{"compound": "WTi₃N₄", "space_group": "#35", "method": "PBEsol", "lowest optical-branch frequency at the BZ center (negative for an imaginary mode) [cm-1]": 212.3, "λ_ep": 0.365, "mean free path of electrons at room temperature [nm]": 4.323}